According to G₀W₀@r2SCAN + r2SCAN relaxation energies, an Au<sub>i</sub> center in alpha-quartz silica (P3<sub>2</sub>21, #154) (remark: a lower state may be missing; spin-orbit coupling matters here, and is left out; less sure for a partly filled d or f shell; an unsure finite-size correction; the carriers may be the host's own; a charge may not be stable; the host's gap may be too narrow; not converged with the cell's size; not checked against measurements) has a transition level above valence band (+2/+1) of 1.36 eV.